crystal & symmetry & functional & result \\
\hline
rhombohedral SrBaAsCl & R3m & GGA-PBEsol & elastic stiffness constant C$_{33}$ 36.44 GPa; elastic stiffness constant C$_{44}$ 17.85 GPa; ν (Hill average) 0.263; isotropic aggregate V$_{P}$ 3.482 km s⁻¹; shear sound speed (polycrystalline) 1.976 km s⁻¹; θ$_{D}$ from the mean sound velocity 204.7 K \\
LaPdHgGa2 & I-4m2 & GGA-PBEsol & elastic stiffness constant C$_{33}$ 132.3 GPa; elastic stiffness constant C$_{44}$ 39.58 GPa; ν (Hill average) 0.352; isotropic aggregate V$_{P}$ 3.774 km s⁻¹; shear sound speed (polycrystalline) 1.806 km s⁻¹; θ$_{D}$ from the mean sound velocity 221.3 K \\
trigonal MoWSi$_{2}$C$_{4}$ & P3m1 & GGA-PBEsol & elastic stiffness constant C$_{33}$ 489.6 GPa; elastic stiffness constant C$_{44}$ 45.52 GPa; ν (Hill average) 0.352; isotropic aggregate V$_{P}$ 6.952 km s⁻¹; shear sound speed (polycrystalline) 3.322 km s⁻¹; θ$_{D}$ from the mean sound velocity 494.6 K \\
tetragonal LaPt$_{5}$P & P4/mmm & GGA-PBEsol & elastic stiffness constant C$_{33}$ 284.9 GPa; elastic stiffness constant C$_{44}$ 24.49 GPa; ν (Hill average) 0.398; isotropic aggregate V$_{P}$ 3.920 km s⁻¹; shear sound speed (polycrystalline) 1.611 km s⁻¹; θ$_{D}$ from the mean sound velocity 211.7 K \\
tetragonal TiCoAl$_{5}$ & P4/mmm & HSE & elastic stiffness constant C$_{33}$ 256.8 GPa; elastic stiffness constant C$_{44}$ 74.29 GPa; ν (Hill average) 0.235; isotropic aggregate V$_{P}$ 7.771 km s⁻¹; shear sound speed (polycrystalline) 4.571 km s⁻¹; θ$_{D}$ from the mean sound velocity 612.1 K \\
LaTiAu2Ga & I-4m2 & GGA-PBEsol & elastic stiffness constant C$_{33}$ 134.2 GPa; elastic stiffness constant C$_{44}$ 39.89 GPa; Drude plasma energy ħω_p averaged over directions 2.616 eV; ω$_{p}$ (basal plane) 2.864 eV; ħω_p,c 2.030 eV; orientation-averaged ρλ product 18.92 10⁻¹⁶ Ω m² \\
BaLuPd2P2 & P-3m1 & GGA-PBEsol & elastic stiffness constant C$_{33}$ 130.8 GPa; elastic stiffness constant C$_{44}$ 38.23 GPa; Drude plasma energy ħω_p averaged over directions 3.761 eV; ω$_{p}$ (basal plane) 4.586 eV; ħω_p,c 0.616 eV; orientation-averaged ρλ product 25.14 10⁻¹⁶ Ω m² \\
hexagonal La$_{2}$PtCuGe$_{2}$ & P$\bar{6}$m2 & HSE & elastic stiffness constant C$_{33}$ 118.6 GPa; elastic stiffness constant C$_{44}$ 40.89 GPa; ν (Hill average) 0.300; isotropic aggregate V$_{P}$ 4.160 km s⁻¹; shear sound speed (polycrystalline) 2.225 km s⁻¹; θ$_{D}$ from the mean sound velocity 261.1 K \\
hexagonal ZrMo$_{2}$N$_{3}$ & P$\bar{6}$m2 & GGA-PBEsol & elastic stiffness constant C$_{33}$ 508.1 GPa; elastic stiffness constant C$_{44}$ 115.9 GPa; ν (Hill average) 0.314; isotropic aggregate V$_{P}$ 7.648 km s⁻¹; shear sound speed (polycrystalline) 3.982 km s⁻¹; θ$_{D}$ from the mean sound velocity 607.6 K \\
trigonal Sn$_{2}$ZrS$_{4}$Te$_{2}$ & P3m1 & rVV10 & elastic stiffness constant C$_{33}$ 34.61 GPa; elastic stiffness constant C$_{44}$ 5.78 GPa; ν (Hill average) 0.326 \\
tetragonal LiBaN & P4$_{2}$/mmc & GGA-PBEsol & elastic stiffness constant C$_{33}$ 93.95 GPa; elastic stiffness constant C$_{44}$ 13.32 GPa; ν (Hill average) 0.330; isotropic aggregate V$_{P}$ 4.054 km s⁻¹; shear sound speed (polycrystalline) 2.045 km s⁻¹; θ$_{D}$ from the mean sound velocity 251.7 K \\
MgPtPd2 & P4/mmm & SOGGA11 & elastic stiffness constant C$_{33}$ 191.0 GPa; elastic stiffness constant C$_{44}$ 76.26 GPa; Drude plasma energy ħω_p averaged over directions 5.944 eV; ω$_{p}$ (basal plane) 5.670 eV; ħω_p,c 6.459 eV; orientation-averaged ρλ product 7.166 10⁻¹⁶ Ω m² \\